Simulation summary

We ran optB88-vdW//rev-vdW-DF2 on the reaction Ti(CH3CH(CH3)O)4* → Ti(CH3CH(CH3)O)3* + CH3CH(CH3)O* on Si-terminated C54-TiSi2(111) precovered with 7.7 Cl per nm² (1.82 nm² cell) (remark: the same calculation in rev-vdW-DF2 missed its lab check on clean surfaces' barriers; the surface itself rearranges; the layer rearranges into a higher form than its reference, and a lower one may exist; may include a further rebuilding of the surface; it binds differently on the clean surface) and found that its ΔEa,app (covered − clean), with gas-phase reference states is 0.47 eV.

When the reaction Rh(Me-amd)(CO)2* → Rh(CH3NC(CH3)NCH2)(CO)2* + H* on Rh(111) precovered with 23.5 B per nm² (1.57 nm² cell, Me-amd: N,N'-dimethylacetamidinate) is calculated with RPBE//rev-vdW-DF2 (remark: the layer has a lower arrangement that the search missed; the surface itself rearranges; the search may have missed a lower arrangement of the layer; it binds differently on the clean surface; the clean surface's cell may differ in width), the ΔEa,app (covered − clean), with gas-phase reference states is 1.19 eV.

When the reaction Ru(CH2CHCH2)2(cod)* → Ru(CH2CHCH2)(cod)* + CH2CHCH2* on Ru(0001) precovered with 10.1 H per nm² (1.59 nm² cell, cod: 1,5-cyclooctadiene) is calculated with rev-vdW-DF2 (remark: this method missed its lab check on clean surfaces' barriers; the search may have missed a lower arrangement of the layer; the clean surface's value is doubtful), the ΔEa,app (covered − clean), with gas-phase reference states is 0.44 eV.

When the reaction MoCp(CO)2(NO)* + O* → MoCp(CO)(NO)* + CO2* on Mo(321) precovered with 10.8 O per nm² (1.67 nm² cell) is calculated with optB88-vdW//rev-vdW-DF2 (remark: the same calculation in rev-vdW-DF2 missed its lab check on clean surfaces' barriers; the barrier may be too high, as the path starts above the reactants' lowest state; the layer rearranges into a higher form than its reference, and a lower one may exist; the clean surface's cell may differ in width; the clean surface's value is doubtful), the ΔEa,app (covered − clean), with gas-phase reference states is 4.18 eV.

When SiH(CH3)3* → Si(CH3)3* + H* on acac-precovered Ir(111) (3.1 acac/nm²) (1.61 nm² cell, acac: acetylacetonate) is calculated with RPBE//rev-vdW-DF2 (remark: the layer has a lower arrangement that the search missed; the barrier may be too high, as the path starts above the reactants' lowest state; the layer rearranges into a higher form than its reference, and a lower one may exist; the search may have missed a lower arrangement of the layer; the clean surface's value is doubtful; the clean surface's cell may differ in width), the ΔEa,app (covered − clean), with gas-phase reference states is 3.00 eV.

When the reaction Ta(Cp)* → Ta* + (Cp)* on Si-terminated TaSi2(10-12) precovered with 15.7 Si per nm² (1.53 nm² cell) is calculated with r2SCAN+rVV10//rev-vdW-DF2 (remark: the same calculation in rev-vdW-DF2 missed its lab check on clean surfaces' barriers; the layer has a lower arrangement that the search missed; the layer is metastable; DFT didn't follow the whole path; the clean surface's value is doubtful), the ΔEa,app (covered − clean), with gas-phase reference states is 1.06 eV.

When the reaction Co(acac)3* → Co(CH3C(O)CHC(CH2)O)(acac)2* + H* on Co/Si-terminated CoSi(100) precovered with 5.1 Cl per nm² (1.56 nm² cell, acac: acetylacetonate) is calculated with rev-vdW-DF2 (remark: this method missed its lab check on clean surfaces' barriers; it binds differently on the clean surface), the ΔEa,app (covered − clean), with gas-phase reference states is 2.49 eV.